Al5PtNbTi (space group Pmm2); r²SCAN+rVV10; enthalpy of formation: -0.56 eV per atom
HfTi2GeC4 (space group P3m1); PBEsol (remark: doubtful); directional harmonic mean hole mass ⟨1/m_h*⟩⁻¹: 0.975 mₑ
BiCoZr (space group F-43m), -1% uniaxial strain along [110]; r2SCAN (remark: without LO-TO splitting); highest Γ-point phonon frequency: 223 cm-1
Ca6SeSTe4 (space group C2/m); optB88-vdW; directional harmonic mean hole mass ⟨1/m_h*⟩⁻¹: 0.363 mₑ